First-principles data

* ScPtZn11 [C2/m]: r²SCAN resistivity times mean free path along worst axis 14.6 ×10⁻¹⁶ Ω m²
* Sc2MgMnC [P4/mmm]: r²SCAN permittivity at 633 nm (ε1) 2.2, permittivity at 633 nm (ε2) 19